Relaxed structures from a DFT study of H2 adsorbed on Mo(110) precovered with 2.3 (EtCp) per nm²

They can include metastable forms and reference structures, such as a clean host or a free molecule. Learned potentials proposed many of the starting structures, and made any amorphous part.

A slab (C28H38Mo100), relaxed in rev-vdW-DF2 with the first 50 atoms held:
166
Lattice="13.6343 0 0 -4.5448 12.8545 0 0 0 27.5" pbc="T T F"
Mo 0 0 6
Mo 2.727 0 6
Mo 5.454 0 6
Mo 8.181 0 6
Mo 10.907 0 6
Mo -0.909 2.571 6
Mo 1.818 2.571 6
Mo 4.545 2.571 6
Mo 7.272 2.571 6
Mo 9.998 2.571 6
Mo -1.818 5.142 6
Mo 0.909 5.142 6
Mo 3.636 5.142 6
Mo 6.363 5.142 6
Mo 9.089 5.142 6
Mo -2.727 7.713 6
Mo 0 7.713 6
Mo 2.727 7.713 6
Mo 5.454 7.713 6
Mo 8.181 7.713 6
Mo -3.636 10.284 6
Mo -0.909 10.284 6
Mo 1.818 10.284 6
Mo 4.545 10.284 6
Mo 7.272 10.284 6
Mo 0.909 1.286 8.226
Mo 3.636 1.286 8.226
Mo 6.363 1.286 8.226
Mo 9.089 1.286 8.226
Mo 11.816 1.286 8.226
Mo 0 3.856 8.226
Mo 2.727 3.856 8.226
Mo 5.454 3.856 8.226
Mo 8.181 3.856 8.226
Mo 10.907 3.856 8.226
Mo -0.909 6.427 8.226
Mo 1.818 6.427 8.226
Mo 4.545 6.427 8.226
Mo 7.272 6.427 8.226
Mo 9.999 6.427 8.226
Mo -1.818 8.998 8.226
Mo 0.909 8.998 8.226
Mo 3.636 8.998 8.226
Mo 6.363 8.998 8.226
Mo 9.089 8.998 8.226
Mo -2.727 11.569 8.226
Mo 0 11.569 8.226
Mo 2.727 11.569 8.226
Mo 5.454 11.569 8.226
Mo 8.181 11.569 8.226
Mo 10.911 0.007 10.439
Mo 4.551 2.566 10.41
Mo 6.391 5.149 10.443
Mo 11.81 5.118 10.445
Mo 9.085 5.162 10.441
Mo 0.007 7.722 10.444
Mo 2.725 7.69 10.428
Mo 4.528 10.264 10.446
Mo 9.994 10.275 10.424
Mo 2.74 0.018 10.451
Mo -0.898 2.553 10.458
Mo 1.807 2.593 10.462
Mo 7.251 2.567 10.463
Mo 9.963 2.575 10.451
Mo 3.654 5.134 10.462
Mo 0.893 5.155 10.462
Mo -2.704 7.707 10.471
Mo 5.459 7.698 10.457
Mo 8.186 7.723 10.469
Mo -0.926 10.302 10.472
Mo 1.8 10.286 10.465
Mo 7.256 10.292 10.477
Mo -4.523 12.841 10.471
Mo 0.933 12.845 10.467
Mo 3.655 12.838 10.477
Mo 11.848 1.271 12.541
Mo 1.874 6.438 12.548
Mo -1.82 9.016 12.54
Mo 0.893 9.019 12.54
Mo 8.187 11.559 12.54
Mo 3.602 1.259 12.589
Mo 6.417 1.289 12.586
Mo 9.137 1.308 12.567
Mo 5.381 3.814 12.649
Mo 2.684 3.885 12.572
Mo 10.95 3.886 12.604
Mo 4.575 6.425 12.589
Mo 3.672 9.003 12.601
Mo 9.082 8.978 12.554
Mo 0.945 1.288 12.717
Mo 8.196 3.843 12.716
Mo -0.031 3.862 12.724
Mo 7.253 6.371 12.663
Mo 10.059 6.407 12.669
Mo -0.862 6.475 12.719
Mo 6.331 9.004 12.713
Mo -2.752 11.521 12.713
Mo 2.737 11.526 12.723
Mo 0.007 11.627 12.718
Mo 5.478 11.599 12.73
C 6.585 3.037 14.536
C 5.983 5.325 14.532
C 3.732 0.142 14.631
C 2.485 0.997 14.626
C 12.082 4.174 14.638
C 10.839 5.024 14.633
C 7.498 5.213 14.648
C 4.777 9.246 14.645
C 3.53 10.098 14.633
C 1.342 0.055 14.731
C -0.411 5.126 14.744
C 11.295 6.431 14.699
C 5.919 10.197 14.725
C 3.991 11.506 14.74
C -1.28 11.593 14.739
C 7.836 3.778 14.814
C 5.427 3.946 14.759
H 6.506 1.994 14.912
C -0.901 6.486 14.935
C -2.721 11.551 14.933
C 5.432 11.558 14.948
H 10.106 1.556 15.024
H 2.615 4.227 15.097
H 5.469 6.125 15.089
H 10.667 7.221 15.128
H 0.383 0.356 15.168
H 2.476 1.899 15.243
H 0.546 4.828 15.18
H 8.06 5.942 15.245
H 1.743 7.462 15.15
H 2.68 9.77 15.238
H 6.873 9.904 15.18
H -0.653 10.805 15.172
H 3.353 12.289 15.164
H 4.576 0.465 15.252
H 12.079 3.273 15.261
H 10.012 4.712 15.27
H 4.778 8.364 15.295
H -0.574 8.528 15.489
H 8.554 3.422 15.557
H -3.048 9.53 15.57
H 9.14 10.534 15.577
H 7.191 12.568 15.638
C -3.415 10.543 15.814
C 4.539 3.657 15.944
C -0.318 7.522 15.871
C 6.122 12.495 15.912
C 10.065 1.036 16.007
H 4.328 2.576 15.963
C 3.24 4.443 15.989
H 3.421 5.527 15.989
C 1.182 7.423 16.107
H 9.014 1.007 16.336
H 1.443 6.485 16.616
H 10.623 1.651 16.731
H 1.537 8.254 16.735
H -0.834 7.424 16.848
H 5.119 3.866 16.868
H 2.648 4.192 16.884
H 6.091 12.028 16.918
C -3.204 10.831 17.307
H -2.135 10.808 17.565
H -3.594 11.825 17.574
H 9.913 10.085 17.929
H 7.059 10.697 19.283
H 7.026 11.211 19.831

A slab (C28H38Mo100), relaxed in rev-vdW-DF2 with the first 50 atoms held:
166
Lattice="13.6343 0 0 -4.5448 12.8545 0 0 0 27.5" pbc="T T F"
Mo 0 0 6
Mo 2.727 0 6
Mo 5.454 0 6
Mo 8.181 0 6
Mo 10.907 0 6
Mo -0.909 2.571 6
Mo 1.818 2.571 6
Mo 4.545 2.571 6
Mo 7.272 2.571 6
Mo 9.998 2.571 6
Mo -1.818 5.142 6
Mo 0.909 5.142 6
Mo 3.636 5.142 6
Mo 6.363 5.142 6
Mo 9.089 5.142 6
Mo -2.727 7.713 6
Mo 0 7.713 6
Mo 2.727 7.713 6
Mo 5.454 7.713 6
Mo 8.181 7.713 6
Mo -3.636 10.284 6
Mo -0.909 10.284 6
Mo 1.818 10.284 6
Mo 4.545 10.284 6
Mo 7.272 10.284 6
Mo 0.909 1.286 8.226
Mo 3.636 1.286 8.226
Mo 6.363 1.286 8.226
Mo 9.089 1.286 8.226
Mo 11.816 1.286 8.226
Mo 0 3.856 8.226
Mo 2.727 3.856 8.226
Mo 5.454 3.856 8.226
Mo 8.181 3.856 8.226
Mo 10.907 3.856 8.226
Mo -0.909 6.427 8.226
Mo 1.818 6.427 8.226
Mo 4.545 6.427 8.226
Mo 7.272 6.427 8.226
Mo 9.999 6.427 8.226
Mo -1.818 8.998 8.226
Mo 0.909 8.998 8.226
Mo 3.636 8.998 8.226
Mo 6.363 8.998 8.226
Mo 9.089 8.998 8.226
Mo -2.727 11.569 8.226
Mo 0 11.569 8.226
Mo 2.727 11.569 8.226
Mo 5.454 11.569 8.226
Mo 8.181 11.569 8.226
Mo 0.008 0.009 10.425
Mo 5.475 0.015 10.445
Mo 4.522 2.568 10.448
Mo 9.991 2.564 10.44
Mo 3.64 5.112 10.443
Mo -1.806 5.164 10.443
Mo 0.021 7.721 10.424
Mo 5.46 7.706 10.408
Mo -0.916 10.271 10.442
Mo 7.259 10.264 10.448
Mo 8.201 -0.001 10.458
Mo 1.81 2.56 10.469
Mo 7.253 2.603 10.453
Mo 12.711 2.584 10.477
Mo 0.924 5.142 10.455
Mo 9.111 5.127 10.478
Mo 6.36 5.16 10.464
Mo 2.742 7.698 10.46
Mo 8.196 7.692 10.469
Mo 10.899 7.729 10.466
Mo 1.802 10.293 10.457
Mo 4.523 10.286 10.462
Mo 9.976 10.294 10.473
Mo -1.804 12.834 10.471
Mo 6.384 12.839 10.472
Mo 9.114 1.268 12.54
Mo 11.826 1.283 12.539
Mo 0.922 8.946 12.534
Mo -1.835 9.006 12.544
Mo -2.74 11.566 12.539
Mo 6.341 1.238 12.613
Mo 0.926 1.298 12.554
Mo 8.173 3.81 12.571
Mo -0.897 6.399 12.602
Mo 1.83 6.396 12.591
Mo 7.285 6.374 12.591
Mo 4.563 6.511 12.644
Mo 3.601 9.028 12.569
Mo 6.375 9.037 12.59
Mo 3.679 1.229 12.68
Mo 5.468 3.849 12.724
Mo 10.885 3.831 12.733
Mo -0.021 3.884 12.711
Mo 2.764 3.89 12.662
Mo 10.04 6.433 12.724
Mo 9.038 8.971 12.718
Mo -0.016 11.505 12.702
Mo 5.468 11.533 12.719
Mo 2.725 11.598 12.713
Mo 8.217 11.606 12.712
C 3.298 5.423 14.525
C 6.45 0.087 14.637
C 5.198 0.926 14.645
C -0.754 5.272 14.643
C 5.654 5.64 14.563
C -1.963 6.172 14.639
C 7.474 9.281 14.634
C 6.253 10.172 14.63
C -1.276 3.881 14.727
C 3.919 4.039 14.651
C 10.491 5.277 14.74
C 8.642 10.19 14.737
C 1.444 11.529 14.714
C 6.759 11.565 14.729
C -0.483 12.836 14.733
C 5.382 4.209 14.826
C 4.401 6.42 14.759
C 10.911 3.896 14.948
H 6.605 6.065 14.944
C 0.001 11.477 14.915
C 8.203 11.564 14.929
H 8.262 2.855 15.003
H 3.248 9.023 15.037
H 2.371 5.626 15.086
H 3.095 0.274 15.159
H -0.686 3.078 15.184
H 3.418 3.261 15.237
H 9.542 5.625 15.165
H -1.927 7.085 15.243
H 5.401 9.88 15.248
H 9.595 9.864 15.17
H 2.066 10.742 15.151
H 6.156 12.368 15.168
H 7.286 0.411 15.267
H 5.19 1.813 15.282
H 0.092 5.563 15.274
H 7.451 8.379 15.255
H -0.292 9.443 15.519
H -1.762 10.418 15.517
H 13.132 0.721 15.562
H 10.526 1.906 15.64
H 5.96 3.644 15.562
H -3.629 12.531 15.563
C -0.686 10.445 15.773
C 8.927 12.553 15.806
C 10.245 2.94 15.912
C 4.334 7.365 15.936
H 2.199 7.86 15.868
C 3.18 8.357 15.925
C 8.728 3.056 15.994
H 5.29 7.911 15.994
H 8.411 4.058 16.323
H 8.312 2.324 16.704
H 3.191 8.997 16.822
H 10.668 3.123 16.921
H 4.278 6.757 16.863
C -0.51 10.718 17.273
C 8.724 12.271 17.302
H -0.928 11.699 17.546
H 0.555 10.717 17.551
H 9.089 11.266 17.564
H 7.658 12.322 17.571
H 0.178 0.148 17.918
H -1.02 9.95 17.875
H 2.704 0.959 19.142
H 3.371 1.3 19.099

A slab (C28H36Mo100), relaxed in rev-vdW-DF2 with the first 50 atoms held:
164
Lattice="13.6343 0 0 -4.5448 12.8545 0 0 0 25" pbc="T T F"
Mo 0 0 6
Mo 2.727 0 6
Mo 5.454 0 6
Mo 8.181 0 6
Mo 10.907 0 6
Mo -0.909 2.571 6
Mo 1.818 2.571 6
Mo 4.545 2.571 6
Mo 7.272 2.571 6
Mo 9.998 2.571 6
Mo -1.818 5.142 6
Mo 0.909 5.142 6
Mo 3.636 5.142 6
Mo 6.363 5.142 6
Mo 9.089 5.142 6
Mo -2.727 7.713 6
Mo 0 7.713 6
Mo 2.727 7.713 6
Mo 5.454 7.713 6
Mo 8.181 7.713 6
Mo -3.636 10.284 6
Mo -0.909 10.284 6
Mo 1.818 10.284 6
Mo 4.545 10.284 6
Mo 7.272 10.284 6
Mo 0.909 1.286 8.226
Mo 3.636 1.286 8.226
Mo 6.363 1.286 8.226
Mo 9.089 1.286 8.226
Mo 11.816 1.286 8.226
Mo 0 3.856 8.226
Mo 2.727 3.856 8.226
Mo 5.454 3.856 8.226
Mo 8.181 3.856 8.226
Mo 10.907 3.856 8.226
Mo -0.909 6.427 8.226
Mo 1.818 6.427 8.226
Mo 4.545 6.427 8.226
Mo 7.272 6.427 8.226
Mo 9.999 6.427 8.226
Mo -1.818 8.998 8.226
Mo 0.909 8.998 8.226
Mo 3.636 8.998 8.226
Mo 6.363 8.998 8.226
Mo 9.089 8.998 8.226
Mo -2.727 11.569 8.226
Mo 0 11.569 8.226
Mo 2.727 11.569 8.226
Mo 5.454 11.569 8.226
Mo 8.181 11.569 8.226
Mo -0.903 2.58 10.439
Mo 4.559 2.59 10.447
Mo 6.371 5.138 10.407
Mo 11.781 5.146 10.45
Mo -2.732 7.731 10.443
Mo -0.006 7.688 10.443
Mo 8.209 7.72 10.443
Mo 1.826 10.295 10.444
Mo 4.543 10.261 10.426
Mo -1.824 12.844 10.425
Mo 6.346 12.835 10.443
Mo 5.436 0.019 10.473
Mo 8.163 0.003 10.464
Mo 13.617 0.009 10.476
Mo 1.84 2.557 10.471
Mo 7.296 2.562 10.468
Mo 10.02 2.555 10.477
Mo 0.92 5.124 10.458
Mo 9.071 5.137 10.462
Mo 3.626 5.164 10.463
Mo 2.711 7.728 10.463
Mo 5.47 7.705 10.463
Mo -3.63 10.293 10.469
Mo -0.884 10.276 10.471
Mo 7.276 10.27 10.457
Mo 0.916 1.278 12.54
Mo 0.028 3.841 12.541
Mo 3.689 9.008 12.547
Mo -0.001 11.587 12.541
Mo 2.711 11.586 12.541
Mo 5.422 3.832 12.588
Mo 8.237 3.861 12.589
Mo 10.954 3.877 12.568
Mo 7.196 6.384 12.643
Mo -0.867 6.454 12.605
Mo 4.502 6.453 12.571
Mo 6.394 8.995 12.591
Mo -2.733 11.55 12.552
Mo 5.485 11.572 12.597
Mo 3.613 1.241 12.712
Mo 9.098 1.245 12.722
Mo 6.372 1.345 12.718
Mo 11.837 1.315 12.729
Mo 2.765 3.861 12.718
Mo 1.789 6.431 12.723
Mo 10.012 6.413 12.714
Mo 9.069 8.946 12.664
Mo -1.756 8.979 12.67
Mo 0.953 9.044 12.72
Mo 8.149 11.578 12.711
C 8.401 5.614 14.53
C 7.808 7.906 14.53
C 5.558 2.72 14.633
C 4.312 3.575 14.628
C 0.269 6.737 14.639
C -0.976 7.58 14.636
C 9.323 7.787 14.648
C 6.585 11.812 14.641
C 5.339 12.662 14.633
C 10.343 1.216 14.736
C 5.09 1.316 14.734
C 3.168 2.633 14.727
C 1.408 7.692 14.742
C -0.527 8.989 14.699
C 7.728 12.761 14.726
C 9.655 6.35 14.812
C 7.245 6.529 14.754
C 3.648 1.273 14.928
C 11.786 1.269 14.946
H 8.32 4.572 14.908
C 0.912 9.051 14.935
H 11.897 4.111 14.997
H 4.43 6.792 15.1
H 7.305 8.707 15.095
H -1.159 9.775 15.13
H 5.716 0.528 15.169
H 9.704 1.998 15.162
H 2.209 2.934 15.166
H 4.302 4.476 15.246
H 2.365 7.397 15.178
H 9.89 8.514 15.24
H 3.552 10.031 15.16
H 4.488 12.332 15.236
H 8.681 12.466 15.181
H 6.4 3.041 15.255
H 0.271 5.835 15.26
H -1.802 7.265 15.273
H 6.583 10.919 15.275
H 1.233 11.092 15.492
H 1.875 0.26 15.576
H -0.096 2.286 15.638
H 10.371 5.989 15.554
H -1.224 12.108 15.569
C 2.955 0.267 15.812
C 12.469 2.212 15.909
C 6.362 6.244 15.944
C 1.49 10.087 15.874
C 11.861 3.607 15.989
H 6.155 5.162 15.971
C 5.059 7.024 15.987
H 5.233 8.109 15.97
C 2.989 9.99 16.115
H 10.811 3.578 16.32
H 3.25 9.052 16.623
H -1.218 4.242 16.697
H 3.341 10.82 16.746
H 0.97 9.986 16.849
H 12.434 1.753 16.918
H 6.943 6.463 16.865
H 4.473 6.782 16.888
C 3.167 0.558 17.305
H 4.237 0.534 17.56
H 2.781 1.554 17.57
H -1.895 12.669 17.929
